According to HSE06+D3, Ga6TeSe2S3 (space group P3m1) has a theoretical band gap of 0.93 eV.